compound, space group, functional, remark, energy of mixing from AuSnSb and AuSnBi in the R3 structure [meV/atom]
Au3Sn3Bi2Sb (gold tin bismuth antimonide), P1, vdW-DF2, doubtful: it includes the strain energy of another functional's geometry, -0.280